{"compound": "MgZr3Ti2", "space_group": "P4/mmm", "system": "neutral Zr on the Mg site (ZrMg), supercell size: 24 atoms, reference: pure elements", "method": "DFT (r2SCAN)", "formation energy E_f [eV]": 0.84}
{"compound": "Ta2TiC3", "space_group": "P-3m1", "system": "neutral Ta vacancy (site 2 of 2), 48-atom cell, from the pure elements", "method": "TM", "remark": "doubtful: it includes the strain energy of another functional's geometry", "formation energy E_f [eV]": 5.76}
{"compound": "USiSe", "space_group": "I4/mmm", "system": "neutral B in an interstitial position (B_i), supercell size: 30 atoms, reference: pure elements", "method": "DFT (PBEsol)", "formation energy E_f [eV]": 0.92}
{"compound": "V5WRu4", "space_group": "P4/mmm", "method": "BEEF-vdW", "remark": "doubtful: it includes the strain energy of another functional's geometry", "E_f [eV atom⁻¹]": -0.22}